Computed values

Calculations on AlIn3P2O10 [P1] with DFT-PBE (remark: doubtful: it includes the strain energy of another functional's geometry) yield an alloy formation enthalpy from the P-1 parent compounds In2PO5 and Al2PO5 of 14.50 meV per atom.